DFT results

DFT (LDA) gives WMoTa2O11 in R3m, No. 160 (remark: doubtful: it includes the strain energy of another functional's geometry) an energy of mixing ΔE_mix (reference states: Ta2Mo2O11 and Ta2W2O11, both in space group R-3m) of 0.271 meV atom⁻¹.